Calculated properties

According to GGA-PBEsol, intermetallic CoNi2Sn (P4/mmm, tetragonal) has an E_form of -0.10 eV atom⁻¹. According to GGA-PBEsol, scandium gold mercury carbide (Sc4AuHgC2) (P-6m2, hexagonal) has an E_form of -0.59 eV atom⁻¹. At the r2SCAN+SOC level, zirconium boride (Zr3B2) (P4/mbm, tetragonal) shows an E_form of -0.49 eV atom⁻¹. According to MACE-MPA-0 (machine-learned potential), Hf3ZrP4O2 (Amm2, orthorhombic) has an E_form of -1.57 eV atom⁻¹. At the GGA-PBEsol level, Pb2MgSn2Se5 (R-3m) shows an E_form of -0.61 eV atom⁻¹. According to LDA, strontium copper gold oxide (Sr2CuAuO4) (C2/m, monoclinic) has an E_form of -2.00 eV atom⁻¹. At the PET-OMat-S (machine-learned potential) level, intermetallic AgCuIn (P-6m2, hexagonal) shows an E_form of 0.08 eV atom⁻¹. At the r²SCAN level, Mg3Al2P4 (C2/c) shows an E_form of -0.71 eV atom⁻¹. At the GGA-PBEsol level, lanthanum germanide (La5Ge4) (C2/m, monoclinic) shows an E_form of -0.80 eV atom⁻¹. At the MACE-MPA-0 (machine-learned potential) level, intermetallic PtCu5 (P2/m, monoclinic) shows an E_form of -0.07 eV atom⁻¹. At the OFR2 level, GaCu2Ag (P4/mmm) shows an E_form of 0.01 eV atom⁻¹. According to HSE, La3NbO7 (Pnma) has an E_form of -3.42 eV atom⁻¹.